crystal	symmetry	method	cohesive energy [eV/atom]	experiment
zinc-blende BP	F-43m	AFQMC	5.264	cohesive energy 5.04 eV per atom (heats of formation)
tetragonal BaO₂	I4/mmm	AFQMC	4.564	-
Al3BP4	Amm2	AFQMC	4.345	-
orthorhombic magnesium beryllium carbide (Mg₃BeC₈)	Immm	AFQMC	5.294	-
monoclinic MgOF	C2/m	AFQMC	4.517	-
rhombohedral MgZnSeTe	R3m	AFQMC	3.010	-
monoclinic LiSbO₂	C2/c	AFQMC	4.186	-
tetragonal SnSi₄C₅	I4̄	AFQMC	6.125	-
AlB3SbAs3	Cm	AFQMC	4.103	-
cubic cesium rubidium telluride (CsRbTe)	F4̄3m	AFQMC	2.509	-
rhombohedral Ba₂NCl	R3̄m	AFQMC	4.054	-
chalcopyrite BeSiN₂	I4̄2d	AFQMC	5.898	-
tetragonal strontium indium selenide (SrIn₂Se₄)	I422	AFQMC	3.615	-
cubic Na₃TeH	Pm3̄m	AFQMC	2.430	-
rhombohedral KHF₂	R3̄m	AFQMC	3.655	-
AlBN2	Pmn21	AFQMC	5.995	-